Computed values

Ag2Au5Zn4 (P-1); DFT (r2SCAN); mean atoms-in-molecules (AIM) basin volume for Ag 16.8 Å^3; mean atoms-in-molecules (AIM) basin volume for Au 21.4 Å^3; mean atoms-in-molecules (AIM) basin volume for Zn 12.5 Å^3